DFT results

compound & system & method & remark & result \\
\hline
amorphous SiO2 with 4.1 OH/nm² & reaction O-H* + MoO2Cl2 → O-MoO2Cl* + HCl at a full inhibitor layer of acetic acid (bound by AcOH + OH* → C2H3O2* + H2O; 3.4 per nm²), in-plane cell area 1.45 nm² & r²SCAN+rVV10 & one patch of a glass that a learned potential made; the slab has a lower form & Bader partial charge on the reacting O atom in the transition-state structure -1.45 e; Bader partial charge on the reacting H atom in the transition-state structure 0.48 e; Bader partial charge on the reacting Mo atom in the transition-state structure 2.60 e; Bader partial charge on the reacting Cl atom in the transition-state structure -0.50 e \\
amorphous Al2O3 with 7.2 OH per nm² & reaction O-H* + MoF6 → O-MoF5* + HF at a full inhibitor layer of acetic acid (bound by AcOH + OH* → C2H3O2* + H2O; 5.4 per nm²), less one molecule per cell,, 1.11 nm² cell & r²SCAN+rVV10 & one patch of a glass that a learned potential made; the reference layer relaxed to a lower form; the slab has a lower form & Bader partial charge on the reacting O atom in the transition-state structure -1.41 e; Bader partial charge on the reacting H atom in the transition-state structure 0.68 e; Bader partial charge on the reacting Mo atom in the transition-state structure 3.13 e; Bader partial charge on the reacting F atom in the transition-state structure -0.69 e \\
hydroxylated m-ZrO2(-111) with 4.5 × 10¹⁴ bridging OH/cm² & reaction O-H* + MoO2Cl2 → O-MoO2Cl* + HCl at a full inhibitor layer of acetylacetone (enol) (bound by Hacac + OH* → C5H7O2* + H2O; 3.0 per nm²), in-plane cell area 1.33 nm² & r²SCAN+rVV10 & - & Bader partial charge on the reacting O atom in the transition-state structure -1.20 e; Bader partial charge on the reacting H atom in the transition-state structure 0.45 e; Bader partial charge on the reacting Mo atom in the transition-state structure 2.60 e; Bader partial charge on the reacting Cl atom in the transition-state structure -0.49 e \\
amorphous HfO2 with 6.7 OH/nm² & reaction O-H* + HfCp(NMe2)3 → O-Hf(C5H5)(NMe2)2* + HNMe2 (HfCp(NMe2)3 = (cyclopentadienyl)tris(dimethylamido)hafnium) at a full inhibitor layer of pyrrole (bound by pyrrole + OH* → C4H4N* + H2O; 3.3 per nm²), less one molecule per cell,, in-plane cell area 1.19 nm² & r²SCAN+rVV10 & an unconfirmed saddle; one patch of a glass that a learned potential made & Bader partial charge on the reacting O atom in the transition-state structure -1.33 e; Bader partial charge on the reacting H atom in the transition-state structure 0.56 e; Bader partial charge on the reacting Hf atom in the transition-state structure 2.42 e; Bader partial charge on the reacting N atom in the transition-state structure -1.24 e \\